InGaZnO4 in non-crystalline form, reaction Zn-O + HCl → Zn-Cl + H-O of one molecule with one Zn-O bond, 3 typical bonds, averaged by PBE0-D3(BJ) on r²SCAN+rVV10 geometries (remark: the same calculation in r2SCAN+rVV10 missed its lab check on reaction energies; a learned potential made the glass; the search is unsure in glasses with a metal; many such bonds gave no path; at some sites the attacked bond doesn't fully break; at some sites it includes a lasting rearrangement of the glass) → net reaction energy E_rxn (reference: molecule in vacuum and empty glass matrix, negative values favorable) 0.64 eV
reaction Zr(CH3O)(CH3)* → Zr(CH3O)* + CH3* on Al-terminated D0₂₃-ZrAl3(110) by rev-vdW-DF2 (remark: this method puts whole depositions too far uphill) → reaction energy for separately adsorbed reactants and products 0.29 eV
the reaction HCHO* → CH2* + O* on Mo(110) precovered with 6.2 Br per nm², 1.12 nm² cell by r²SCAN+rVV10//rev-vdW-DF2 (remark: not checked against measurements) → reaction energy for separately adsorbed reactants and products -1.91 eV
loss of one N(CH3)2 ligand from Al(N(CH3)2)2F* to form Al(N(CH3)2)F* and N(CH3)2* on aluminum-terminated Ni2Al3(10-11) by optB88-vdW//rev-vdW-DF2 (remark: this method puts whole depositions too far uphill) → reaction energy for separately adsorbed reactants and products 0.35 eV
diamond(111) surface, elsewhere covered by H, reaction BH2* → BH* + H* (decomposition of an adsorbed fragment; the group's H moves to a surface C atom that is two bonds from its site) at two neighbouring top atoms (C-BH2 and bare C), 0.88 nm² surface cell by rev-vdW-DF2//r²SCAN+rVV10 (remark: not checked against measurements) → ΔE 0.11 eV
W(110) with 0.9 F per nm² on its terrace, etch step *WOF2 + *F → WOF3(g) (the W is an adatom, and takes F from the terrace), 1.13 nm² cell by r²SCAN+rVV10 (remark: not checked against measurements; the open-shell product is less sure) → ΔE_rxn (to separated products) 4.90 eV, E_des of the gaseous product 4.53 eV, ΔE_des of the volatile product from its most stable adsorbed configuration located 5.01 eV
the reaction RhCl* → Rh* + Cl* on Rh(100) by optB88-vdW//rev-vdW-DF2 (remark: this method puts whole depositions too far uphill) → reaction energy for separately adsorbed reactants and products -0.20 eV
the reaction Al(CH3CH(CH2)CH3)3Cl* → Al(CH3CH(CH2)CH3)2Cl* + CH3CH(CH2)CH3* on Al/Ru-terminated RuAl(110) by optB88-vdW//rev-vdW-DF2 (remark: this method puts whole depositions too far uphill) → reaction energy for separately adsorbed reactants and products -1.12 eV
otherwise bare GaAs(110) with its in-plane lattice constants changed by +1.5%, reaction CH3* + H* → CH4(g) (recombinative desorption) at two bonded surface atoms (Ga-CH3 and As-H), surface cell area 1.39 nm² by r²SCAN+rVV10 (remark: not checked against measurements) → reaction energy with products at infinite separation -0.11 eV, reaction energy with products still adsorbed -0.30 eV, product desorption energy 0.19 eV
hydrogen transfer from adsorbed CH3O to the N-terminated ε-TaN(10-11) surface to form adsorbed HCHO by optB88-vdW//rev-vdW-DF2 (remark: not checked against measurements) → reaction energy for separately adsorbed reactants and products -0.62 eV
elementary step BH2OC(CF3)(CHC(CF3)(O))* → BH2* + hfac* over Ir(111), hfac: hexafluoroacetylacetonate by rev-vdW-DF2 (remark: not checked against measurements; a bond is so stretched that an adsorbate may be little more than its pieces; a lower, chelated state may have been missed) → reaction energy for separately adsorbed reactants and products 0.33 eV
Si(100)-(2×1) passivated with one F per dimer atom (two per dimer), etch step F(g) → F (on its neighbour Si), with the surface's Si-Si parted (the first reaction of F• near the Ge-Si back bond of (*Si)2(*SiF)GeF; Ge in place of the reacting Si atom), surface unit cell of 1.18 nm² by RPBE//r²SCAN+rVV10 (remark: not checked against measurements) → energy of the product relative to the separated reactants -3.06 eV